DFT results

Formula & Space group & System & Theory & Calculated smallest direct gap [eV] \\
\hline
SnGe$_2$SeTe$_2$ & P3m1 & +1.5% biaxial strain in the (0001) plane, other dimensions held & HSE06@PBE & 0.587 \\